V_O–H complex near the interface of Al2O3 with Ga-terminated GaAs(001), 0.1 Å into the amorphous Al2O3 from interface 1, the upper cation-terminated (001) face of GaAs against Al2O3 | DFT-r2SCAN (remark: one site in one model; includes a wider rearrangement of the stack; a lower structure may be missing; not checked against measurements) | E_bind(H) referenced to H interstitial 5.5 Å deep in a-Al2O3, EF = EC of GaAs, positive for binding: 0.50 eV